HSE predicts that H interstitial close to the Si(001)/HfSiO₄ interface (0.2 Å into the amorphous HfSiO4 from interface 1, the upper (001) face of Si against HfSiO4, bonded to 1 Hf + 1 Si at charge +1, bonded to 1 Si at charge -1) (remark: one site in one model; one charge is only metastable; includes a wider rearrangement of the stack; not converged with the cell's size; this method missed its lab check) has a transition level above valence band of Si (+1/-1) of 1.23 eV, a transition level below conduction band of Si (+1/-1) of -0.11 eV, a transition level above valence band of amorphous HfSiO4 (+1/-1) of 3.99 eV and a transition level below conduction band of amorphous HfSiO4 (+1/-1) of 1.91 eV.

TASK predicts that vacant O site near the junction of SiO₂ with the (110) surface of Si (z = 4.3 Å into a-SiO₂ (z = 0 at interface 1), bonding neighbors: 2 Si) (remark: one site in one model; one charge is only metastable; the same calculation in HSE06 missed its lab check) has a transition level above valence band of Si (+2/+1) of -0.57 eV, a transition level above valence band of Si (+2/0) of -1.79 eV and a transition level above valence band of Si (+1/0) of -3.01 eV.

HISS gives interstitial H near the interface of Si3N4 on Si(111) (1.3 Å into the amorphous Si3N4 from interface 2, bonded to 1 N at charge +1, bonded to 1 N at charge -1) (remark: one site in one model; its rebonding leaves an atom further out short of a bond; the H stays a proton, with its electrons on the stack's own atoms; the same calculation in HSE06 missed its lab check) a transition level above valence band of Si (+1/0) of 1.09 eV.

TASK predicts that H-decorated C_Si near the (001) Si–HfO₂ interface (in the silicon, 3.2 Å away from interface 1 with HfO₂, top (001) face) (remark: one site in one model; one charge is only metastable; the passivant doesn't stay bonded at the defect; its depth differs with its charge; the same calculation in HSE06 missed its lab check) has a transition level above valence band of Si (+1/0) of 1.38 eV.

TASK predicts that an O vacancy near the interface of a ZrO₂ and SiO₂ bilayer on Si(001), ZrO₂ outermost (4.7 Å into the amorphous ZrO₂ from interface 3, the second SiO₂/ZrO₂ interface, bonded to 3 zirconium atoms) (remark: one site in one model; one charge is only metastable; the defect moves or rebonds away from this site; a lower structure may be missing; the same calculation in HSE06 missed its lab check) has a transition level above valence band of Si (+2/+1) of 2.10 eV.

r²SCAN predicts that Fe interstitial close to the Si(001)/Si₄O₅N₂ interface (0.2 Å into the Si from interface 2, bonded to 1 N + 4 Si at charge +2, bonded to 1 N + 5 Si at charge -1) (remark: one site in one model; one charge is only metastable; includes a wider rearrangement of the stack; not converged with the cell's size) has a transition level above valence band of Si (+2/+1) of -0.92 eV and a transition level above valence band of Si (0/-1) of 1.11 eV.